Computed values

HSE06 on r²SCAN geometries predicts that an O atom (neighbours Zn at 1.97 Å (which has 5 O), In at 2.06 Å (3 O), In at 2.28 Å (6 O); 3.36 Å from the defect) at an O vacancy (charge +1; the missing O was bonded to 2 In and 2 Zn; nearest metals In at 1.8 Å, In at 2.3 Å, Zn at 2.5 Å, Zn at 2.9 Å and Zn at 2.9 Å) in a-In-Zn-O (cation ratio In:Zn = 1:3) (remark: a learned potential made the glass; it may ionize in a larger cell; this form is never the stable one in HSE06) has a s-orbital spin population in the atom's PAW sphere of 0.006 electrons and an on-site p spin magnetisation within the PAW radius of 0.075 electrons.